{"formula": "CuAlTe2", "sg": "I-42d", "case": "(110) surface, 10.8 Å film", "xc": "r²SCAN", "remark": "doubtful: it includes the strain energy of another functional's geometry", "surface energy [J m⁻²]": 0.4}
{"formula": "In2BAs3", "sg": "Imm2", "case": "(100) surface, 9.8 Å film", "xc": "PW91", "surface energy [J m⁻²]": 0.3}
{"formula": "MgZn₃S₂Se₂", "sg": "P3m1, No. 156", "case": "(112̄0) surface, 4.0 Å film", "xc": "MACE-MPA-0 (machine-learned potential)", "surface energy [J m⁻²]": 0.3}
{"formula": "PdSe₂ (palladium diselenide)", "sg": "Pa3̄, No. 205", "case": "(0 0 1) surface, 12.5 Å film", "xc": "r²SCAN", "surface energy [J m⁻²]": 0.3}
{"formula": "M'-type yttrium orthotantalate", "case": "(0 1 0) surface, 16.3 Å film", "xc": "PBEsol", "surface energy [J m⁻²]": 0.7}
{"formula": "Ag2NiSn", "sg": "P4/nmm", "case": "(100) surface, 8.3 Å film", "xc": "PBE", "remark": "doubtful: it includes the strain energy of another functional's geometry", "surface energy [J m⁻²]": 0.8}
{"formula": "sodium lithium aluminum selenide (NaLiAl₂Se₄)", "sg": "C222₁, No. 20", "case": "(0 1 0) surface, 9.6 Å film", "xc": "PET-OMAD-S (machine-learned potential)", "surface energy [J m⁻²]": 0.9}
{"formula": "Ga₂Al₂SbAs₃", "sg": "R3m, No. 160", "case": "(112̄0) surface, 8.3 Å film", "xc": "PET-OMat-S (machine-learned potential)", "surface energy [J m⁻²]": 0.5}
{"formula": "WMoN2", "sg": "Pnnm", "case": "(100) surface, 4.9 Å film", "xc": "LDA", "surface energy [J m⁻²]": 2.3}
{"formula": "intermetallic HfZr₂Ni₃Al₃", "sg": "Amm2, No. 38", "case": "(0 1 0) surface, 5.9 Å film", "xc": "SevenNet-l3i5 (machine-learned potential)", "surface energy [J m⁻²]": 1.7}
{"formula": "L12 Ni3Pt", "sg": "Pm-3m", "case": "(111) surface, 4.2 Å film", "xc": "PET-OMat-S (machine-learned potential)", "surface energy [J m⁻²]": 1.8}
{"formula": "galena (lead monosulfide)", "sg": "Fm3̄m, No. 225", "case": "(0 0 1) surface, 8.8 Å film", "xc": "MACE-MPA-0 (machine-learned potential)", "surface energy [J m⁻²]": 0.3}
{"formula": "scandium indium aluminum nitride (Sc₂InAlN₄)", "sg": "R3̄m, No. 166", "case": "(112̄0) surface, 6.3 Å film", "xc": "PET-OMat-S (machine-learned potential)", "surface energy [J m⁻²]": 1.9}
{"formula": "PVO₄", "sg": "I4̄, No. 82", "case": "(1 0 0) surface, 5.2 Å film", "xc": "PBE", "surface energy [J m⁻²]": 0.3}
{"formula": "yttrium indium nitride (YInN₂)", "sg": "I4₁/amd, No. 141", "case": "(0 0 1) surface, 11.6 Å film", "xc": "LDA", "remark": "doubtful: it includes the strain energy of another functional's geometry", "surface energy [J m⁻²]": 1.3}
{"formula": "intermetallic Zr₂Ni₂In", "sg": "P4/mbm, No. 127", "case": "(1 0 0) surface, 10.8 Å film", "xc": "PBE", "surface energy [J m⁻²]": 1.9}
{"formula": "beryllium bismuth iodide (Be₂BiI)", "sg": "P3m1, No. 156", "case": "(112̄0) surface, 6.2 Å film", "xc": "PBE", "remark": "doubtful: it includes the strain energy of another functional's geometry", "surface energy [J m⁻²]": -0.2}
{"formula": "intermetallic NiFe", "sg": "Pmmn, No. 59", "case": "(1 0 0) surface, 3.8 Å film", "xc": "LDA", "surface energy [J m⁻²]": 3.3}
{"formula": "TiCrP", "sg": "P-62m", "case": "(10-10) surface, 22.0 Å film", "xc": "LDA", "remark": "doubtful: it includes the strain energy of another functional's geometry", "surface energy [J m⁻²]": 3.0}
{"formula": "Ni₆Ge₂P", "sg": "P6̄2m, No. 189", "case": "(101̄0) surface, 15.9 Å film", "xc": "PBEsol", "surface energy [J m⁻²]": 1.9}
{"formula": "BeGeAs₂", "sg": "R3m, No. 160", "case": "(112̄0) surface, 3.9 Å film", "xc": "PET-OMat-S (machine-learned potential)", "surface energy [J m⁻²]": 0.6}
{"formula": "CsLuS2", "sg": "R-3m", "case": "(11-20) surface, 7.9 Å film", "xc": "PBEsol", "surface energy [J m⁻²]": 0.5}
{"formula": "Os (osmium)", "sg": "P6₃/mmc, No. 194", "case": "(101̄1) surface, 12.5 Å film", "xc": "PBE", "surface energy [J m⁻²]": 3.5}
{"formula": "gallium aluminum nitride (GaAl₃N₄)", "sg": "Cm, No. 8", "case": "(0 1 0) surface, 6.3 Å film", "xc": "MACE-MPA-0 (machine-learned potential)", "surface energy [J m⁻²]": 1.9}